Simulation summary

crystal & case & method & remark & average cation–OH bond length for 3-fold coordinated OH on the positive polar surface [angstrom] & mean q_Bader of OH bound to 3 cations (P+ surface) [e] & mean Bader charge of H2O bound to no cations (at the polarization's positive face) [e] & average cation–H₂O bond length for 1-fold coordinated H₂O on the positive polar surface [angstrom] & average Bader charge of H₂O coordinated to 1 cation on the positively polarized surface [e] \\
\hline
a free-standing (101) film of 8 cation layers cut from polar orthorhombic (Pca21) HfO2 & polar axis c, with 4 H2O taken up on each face per 36 Å² cell & r2SCAN+rVV10 & not checked against measurements; it may have no barrier to the lower form; only metastable & 2.26 & -0.69 & -0.01 & 2.32 & 0.00 \\